Computed values

At the optB88-vdW level, CdPSe3 [#148] shows a bulk elastic modulus of 33 GPa. At the MACE-MPA-0 (machine-learned potential) level, AgKSiO3 [#15] shows a bulk elastic modulus of 37 GPa. According to PBE, Sc2BaB2O7 [#155] has a bulk elastic modulus of 69 GPa. At the PET-MAD-S 1.6 (machine-learned potential) level, In2Ga2AsPSb2 [Cm] shows a bulk elastic modulus of 52 GPa. At the PET-OMat-S (machine-learned potential) level, Sn3Si7C2 [Cm] shows a bulk elastic modulus of 70 GPa. According to MACE-MPA-0 (machine-learned potential), MoCrN2 [#156] has a bulk elastic modulus of 365 GPa. At the Stillinger-Weber (force field) level, Zn5S2Se2Te [#119] shows a bulk elastic modulus of 84 GPa. According to GFN1-xTB (tight binding), IrRu3O8 [#10] has a bulk elastic modulus of 171 GPa. At the SevenNet-l3i5 (machine-learned potential) level, GaInSc2O6 [#146] shows a bulk elastic modulus of 168 GPa. At the MACE-MPA-0 (machine-learned potential) level, Y2SSe2 [P-6m2] shows a bulk elastic modulus of 47 GPa. At the PET-OMAD-S (machine-learned potential) level, monoclinic GaAlO3 shows a bulk elastic modulus of 172 GPa. According to r2SCAN, HgCd3STe2Se [#8] has a bulk elastic modulus of 46 GPa. According to PBEsol, AlGaInAs3 [#156] has a bulk elastic modulus of 64 GPa. At the PBEsol level, AlInCO [P3m1] shows a bulk elastic modulus of 116 GPa. According to GFN1-xTB (tight binding), ordered Sn0.25Ge0.375Si0.375 [#160] has a bulk elastic modulus of 68 GPa. According to PBEsol, AlGaNP [#156] has a bulk elastic modulus of 110 GPa. According to MACE-MPA-0 (machine-learned potential), Y2PBr3 [#123] has a bulk elastic modulus of 50 GPa. At the MACE-MPA-0 (machine-learned potential) level, Mg2GeSiN4 [#7] shows a bulk elastic modulus of 156 GPa. At the PET-OMat-S (machine-learned potential) level, Al3GaSbAs3 [#38] shows a bulk elastic modulus of 58 GPa. At the PET-OMat-S+D3(BJ) (machine-learned potential) level, CsSrI2Cl [Pm] shows a bulk elastic modulus of 15 GPa. At the SevenNet-l3i5+D3(BJ) (machine-learned potential) level, BiSbO2Br2 [#74] shows a bulk elastic modulus of 37 GPa. According to PBEsol, ordered Al0.75In0.25P [#215] has a bulk elastic modulus of 82 GPa. At the PBE level, AgNa3I4 [#215] shows a bulk elastic modulus of 13 GPa. According to MACE-MPA-0 (machine-learned potential), Ni7CoFe8 [#10] has a bulk elastic modulus of 172 GPa. According to PBEsol, NbTiCN [#12] has a bulk elastic modulus of 301 GPa. At the PET-OMAD-S (machine-learned potential) level, Hf2GeSi3N8 [#6] shows a bulk elastic modulus of 190 GPa. At the r2SCAN level, normal spinel SnMg2O4 shows a bulk elastic modulus of 161 GPa. According to MACE-MPA-0 (machine-learned potential), Mg3SeO6 [R-3] has a bulk elastic modulus of 133 GPa. According to Stillinger-Weber (force field), Cd7ZnS4Se3Te [#6] has a bulk elastic modulus of 58 GPa. At the SevenNet-l3i5 (machine-learned potential) level, Na4SiGeS4O2 [#8] shows a bulk elastic modulus of 29 GPa. At the PET-MAD-S 1.6+D3(BJ) (machine-learned potential) level, In3P2As [#8] shows a bulk elastic modulus of 64 GPa. At the PET-OMat-S (machine-learned potential) level, Ni6PtFe [#225] shows a bulk elastic modulus of 185 GPa.